{"compound": "NbP (niobium monophosphide)", "space_group": "I4_1md", "system": "substrate-free layer, 0.67 nm thick, parallel to the (100) plane, 4 atomic planes, ordered array of 2.6 Cl adatoms per nm² on the upper surface, at 300 K, current flow in the [001] direction", "method": "PBEsol on rescaled r2SCAN geometries", "remark": "not checked against measurements", "width-normalized ballistic conductance at ΔEF = -0.2 eV [G₀/nm]": 1.01, "width-normalized ballistic conductance at ΔEF = -0.1 eV [G₀/nm]": 1.71, "width-normalized ballistic conductance at ΔEF = +0.1 eV [G₀/nm]": 1.94, "width-normalized ballistic conductance at ΔEF = +0.2 eV [G₀/nm]": 1.83}
{"compound": "boundary diffusion of Bi in fcc Ir along the Σ11 (113)[1-10] symmetric tilt boundary", "method": "RPBE", "remark": "the same calculation in r2SCAN missed its lab check", "diffusion activation energy along [1-10], including any defect formation [eV]": 2.57, "diffusion activation energy along [33-2], including any defect formation [eV]": 3.31, "change in diffusion activation energy from bulk to boundary (direction of lowest activation energy) [eV]": -0.69, "activation energy in the easiest direction minus the bulk value, plus the segregation energy [eV]": -1.69}
{"compound": "Si3H8* splitting into SiH3SiH2* and SiH3* on the (112) facet of tetragonal MoSi2, Si-terminated, with 14.5 F per nm² preadsorbed", "system": "periodic surface cell of 1.24 square nanometres", "method": "RPBE//rev-vdW-DF2", "remark": "the surface itself rearranges; the layer rearranges into a lower form than its reference; the layer has a lower arrangement that the search missed; counts from the reactant's rearranged layer; may include a further rebuilding of the surface; no saddle, and the path may rise further; the reactant is unbound in this method, so this means little", "maximum energy along the proposed reaction path, relative to the adsorbed reactant [eV]": 2.49}
{"compound": "Pt2Si", "space_group": "I4/mmm", "system": "free-standing 1.22 nm thick (112) film, 6 atomic layers, 300 K, current along [1-10]", "method": "RPBE on rescaled r2SCAN geometries", "remark": "not checked against measurements", "width-normalized ballistic conductance at ΔEF = -0.2 eV [G₀/nm]": 7.18, "width-normalized ballistic conductance at ΔEF = -0.1 eV [G₀/nm]": 6.99, "width-normalized ballistic conductance at ΔEF = +0.1 eV [G₀/nm]": 6.16, "width-normalized ballistic conductance at ΔEF = +0.2 eV [G₀/nm]": 6.55}
{"compound": "amorphous Ga-Zn-O with Ga:Zn = 1:5", "system": "Ga atom (with a share of the trapped electrons; neighbours O at 1.86, 1.90 and 1.91 Å; nearest metal Zn at 2.40 Å; 1.45 Å from the defect) at an O vacancy (charge 0; the missing O was bonded to 1 Ga and 3 Zn; nearest metals Ga at 1.4 Å, Zn at 1.7 Å, Zn at 2.0 Å, Zn at 2.3 Å and Zn at 3.4 Å)", "method": "HSE06 ΔSCF on r2SCAN geometries", "remark": "not checked against measurements; a learned potential made the glass", "ΔEB(Ga 2p) with respect to the pristine-film Ga average [eV]": -0.66}
{"compound": "gaseous Si(CF3)4", "system": "name: tetrakis(trifluoromethyl)silane", "method": "G0W0@ωB97X-D3(BJ)//ωB97X-D3(BJ)", "remark": "not checked against measurements", "vertical ionization energy from occupied level 7 (counted from the HOMO, degenerate levels as one) [eV]": 20.3, "vertical ionization energy from occupied level 8 (counted from the HOMO, degenerate levels as one) [eV]": 20.9, "vertical ionization energy from occupied level 9 (counted from the HOMO, degenerate levels as one) [eV]": 22.3, "vertical ionization energy from occupied level 10 (counted from the HOMO, degenerate levels as one) [eV]": 24.3, "vertical ionization energy from occupied level 11 (counted from the HOMO, degenerate levels as one) [eV]": 25.0, "vertical ionization energy from occupied level 12 (counted from the HOMO, degenerate levels as one) [eV]": 39.0}
{"compound": "reaction Ni(dmap)2(g) + 2 SiH4(g) → NiSi2(s) + Hdmap(g) + CH3N(CH3)CH2C(CH3)O(g) + 4 H2(g)", "system": "Hdmap: 1-dimethylamino-2-propanol, dmap: 1-dimethylamino-2-propoxide", "method": "optB88-vdW//rev-vdW-DF2", "remark": "this method missed its lab check, putting depositions too far uphill", "reaction energy from total electronic energies [eV]": -0.85, "ΔG_rxn (200 °C, each gas at 1 bar) [eV]": -3.15, "ΔG_rxn (300 °C, each gas at 1 bar) [eV]": -3.58, "ΔG_rxn (400 °C, each gas at 1 bar) [eV]": -4.03}
{"compound": "monoclinic ZrO2", "space_group": "P21/c", "system": "C on O's site next to Y on Zr's site, charge +3, at a 3-fold site of O, C1 symmetry", "method": "DFT (r2SCAN)", "⟨d(C–O)⟩ over 2 O neighbors of the defect C [Å]": 1.311, "net spin magnetic moment [μ_B]": 0}
{"compound": "initially bare Si0.5Ge0.5(100), with buckled dimers (p(2×2)), after adsorbing 9.8 Cl per nm²", "system": "reaction Cl(g) → Cl(surface), 1.23 nm² cell", "method": "RPBE//r2SCAN+rVV10", "remark": "r2SCAN+rVV10 missed its lab check on metals; a rebuilt layer, which a real surface needn't reach; one random arrangement of the alloy", "mean ΔE_rxn from zero up to this coverage [eV]": -3.02}
{"compound": "amorphous Ga-Zn-O with Ga:Zn = 5:1", "system": "O atom (bonded to 2 Ga and 1 Zn at 1.80 to 1.93 Å), pristine structure from quench run 6", "method": "LAK on r2SCAN geometries", "remark": "such values missed their lab check; a learned potential made the glass", "¹⁷O NMR quadrupolar coupling parameter C_Q [MHz]": 4.56}
{"compound": "O vacancy with added NH near the interface of amorphous HfO2 on amorphous In2O3", "system": "0.0 Å deep in a-HfO2, measured from interface 1", "method": "DFT (r2SCAN)", "remark": "one site in one model; one charge is only metastable; the glass itself may hold the carrier; the passivant doesn't stay bonded at the defect; the defect moves or rebonds away from this site; a nearby site is lower; a lower state of another sort isn't counted; includes a wider rearrangement of the stack; its depth differs with its charge; the same calculation in HSE06 missed its lab check", "thermodynamic charge-state transition energy (+5/+4) measured from the valence band top of amorphous In2O3 [eV]": 1.25}
{"compound": "the reaction Al(CH3)3Cl* → Al(CH3)3* + Cl* on Al-terminated D023-ZrAl3(110)", "method": "harmonic transition-state theory on optB88-vdW//rev-vdW-DF2", "remark": "the same calculation in rev-vdW-DF2 missed its lab check on barriers", "log10(k1/s⁻¹), forward step, T = 200 °C": 8.3, "log10(k1/s⁻¹), forward step, T = 300 °C": 9.3, "log10(k1/s⁻¹), forward step, T = 400 °C": 10.0, "common logarithm of the rate constant of the back reaction in s⁻¹ per site, at 300 °C and unit coverages": 5.7}